Computed values

| Compound | Space group | Theory | Result |
|---|---|---|---|
| Bi₂GaSnTe₆ | Cm | r²SCAN+rVV10 | net magnetic moment μ 0.00 μB/atom |
| Ca₂FeCu₂ZnAs₄ | P3m1 | r2SCAN meta-GGA | net magnetic moment μ 0.00 μB/atom |
| LaGa3O6 | P21/c | r2SCAN meta-GGA | density 6.51 g/cm³; formation energy with respect to competing phases 65 meV/atom; E_coh per atom 5.41 eV/atom |
| SrMg₂H₆ | P4/mmm | r2SCAN meta-GGA | V/N 12.7 Å³/atom |